Simulation summary

| Formula | Symmetry | Case | Method | Result |
|---|---|---|---|---|
| Ag3S4Ta | P-43m | temperature: 600, carriers: electrons, doping: 19 | r2SCAN meta-GGA | n-type power factor anisotropy at 600 K (AMSET, best-axis peak over worst-axis value at the same doping) 1.0; peak n-type ZT at 600 K with an assumed lattice thermal conductivity 0.27; CBM deformation potential E_def 2.8 eV; ε_inf specified in the AMSET settings 4.4; static permittivity entered in the AMSET transport calculation 4.8; effective polar-optical-phonon (POP) energy 36 meV |
| magnesium telluride | F-43m | temperature: 600, carriers: electrons, doping: 19 | r2SCAN meta-GGA | n-type power factor anisotropy at 600 K (AMSET, best-axis peak over worst-axis value at the same doping) 1.0; peak n-type ZT at 600 K with an assumed lattice thermal conductivity 0.40; CBM deformation potential E_def 3.4 eV; ε_inf specified in the AMSET settings 5.0; static permittivity entered in the AMSET transport calculation 7.3; effective polar-optical-phonon (POP) energy 36 meV |
| half-Heusler NiSbY | - | temperature: 600, carriers: electrons, doping: 19 | r2SCAN meta-GGA | n-type power factor anisotropy at 600 K (AMSET, best-axis peak over worst-axis value at the same doping) 1.0; peak n-type ZT at 600 K with an assumed lattice thermal conductivity 2.41; CBM deformation potential E_def 1.0 eV; ε_inf specified in the AMSET settings 16.6 |
| Bi2OSe2 | P4/nmm | temperature: 600, carriers: electrons, doping: 19 | r2SCAN meta-GGA | n-type power factor anisotropy at 600 K (AMSET, best-axis peak over worst-axis value at the same doping) 350.1; peak n-type ZT at 600 K with an assumed lattice thermal conductivity 0.68; CBM deformation potential E_def 5.4 eV; ε_inf specified in the AMSET settings 16.7 |